First-principles data

Calculations on Li8B2O7 in P2 with r²SCAN yield a net magnetic moment of 0.0 μB/atom.

With HSE06+D3, we obtain for SbSeBr in Pnma a net magnetic moment of 0.0 μB/atom.

Calculations on FeThI5Br in Cc with r2SCAN+U yield a volume of 43 Å³/atom.

Calculations on KSbCl6 in Fm-3m with HSE yield a calculated band gap of 3.1 eV.